* tetragonal Ba2Ca2P2O (I4/mmm, No. 139), (001) surface: r²SCAN+rVV10 ionization potential (IP) 2.37 eV
* tetragonal SrZnAsF (P4/nmm, No. 129), (102) surface: r²SCAN+rVV10 ionization potential (IP) 3.58 eV
* cubic CaPo (calcium polonide) (Fm-3m, No. 225), (100) surface: r²SCAN+rVV10 ionization potential (IP) 4.67 eV
* triclinic KSnS3 (P-1, No. 2), (010) surface: r²SCAN+rVV10 ionization potential (IP) 5.00 eV
* tetragonal Cu4TiS4 (I-42m, No. 121), (001) surface: r²SCAN+rVV10 ionization potential (IP) 5.82 eV
* monoclinic Na2Sn2S3 (C2/m, No. 12), (001) surface: r²SCAN+rVV10 ionization potential (IP) 5.12 eV
* tetragonal SiAs4Se8 (P-4, No. 81), (001) surface: r²SCAN+rVV10 ionization potential (IP) 5.57 eV
* Li2SiO3 (Cmc21), (100) surface: r²SCAN+rVV10 ionization potential (IP) 6.17 eV
* orthorhombic Sr2BN2Cl (Pnma, No. 62), (100) surface: r²SCAN ionization potential (IP) 4.22 eV
* triclinic Li6Sn2O7 (P-1, No. 2), (001) surface: r²SCAN ionization potential (IP) 5.35 eV
* trigonal K3NaP2O6F2 (P-3m1, No. 164), (0001) surface: r²SCAN ionization potential (IP) 5.14 eV
* trigonal Ti2SnO6 (P-31m, No. 162), (10-11) surface: r²SCAN+U+rVV10 ionization potential (IP) 7.61 eV
* orthorhombic P2O3F4 (pyrophosphoryl fluoride) (Pcca, No. 54), (010) surface: r²SCAN+rVV10 ionization potential (IP) 8.19 eV
* Cu2ZnCl4 (I-42m), (101) surface: r²SCAN ionization potential (IP) 5.74 eV
* NaGdTi2O6 (Pmn21), (010) surface: r²SCAN+U ionization potential (IP) 6.90 eV
* orthorhombic K2CuAs (Cmcm, No. 63), (100) surface: r²SCAN+rVV10 ionization potential (IP) 1.66 eV
* Al2AsP (P-4m2), (112) surface: r²SCAN ionization potential (IP) 5.76 eV
* monoclinic zinc diarsenide, (100) surface: r²SCAN+rVV10 ionization potential (IP) 4.57 eV
* trigonal ZrP2O6F2 (P-3m1, No. 164), (0001) surface: r²SCAN+rVV10 ionization potential (IP) 8.29 eV
* Ba4OF6 (P42/nmc), (201) surface: r²SCAN ionization potential (IP) 4.29 eV
* BaSrSiS4 (P21/m), (10-1) surface: r²SCAN+rVV10 ionization potential (IP) 4.71 eV
* orthorhombic BaTeS3 (Pnma, No. 62), (011) surface: r²SCAN+rVV10 ionization potential (IP) 5.05 eV
* orthorhombic Ag2HgTeBr2 (Cmc2_1, No. 36), (310) surface: r²SCAN ionization potential (IP) 5.95 eV
* Cu3Mo2O9 (P-1), (110) surface: r²SCAN ionization potential (IP) 6.60 eV
* anti-K2NiF4-type Ba4Sb2O, (001) surface: r²SCAN ionization potential (IP) 3.05 eV
* cubic Rb2LiAlF6 (Fm-3m, No. 225), (111) surface: r²SCAN ionization potential (IP) 6.87 eV
* Li4Sr3Ge2N6 (C2/m), (112) surface: r²SCAN ionization potential (IP) 3.04 eV
* cubic magnesium hexafluorozirconate, (100) surface: r²SCAN ionization potential (IP) 10.39 eV
* La3ScO6 (R-3), (21-34) surface: r²SCAN ionization potential (IP) 4.30 eV
* tetragonal Ho2O2Se (I4/mmm, No. 139), (103) surface: r²SCAN (remark: 4f levels left out) ionization potential (IP) 4.30 eV
* rocksalt lanthanum phosphide, (100) surface: r²SCAN ionization potential (IP) 3.83 eV
* orthorhombic MgVO3 (Cmcm, No. 63), (111) surface: r²SCAN ionization potential (IP) 4.45 eV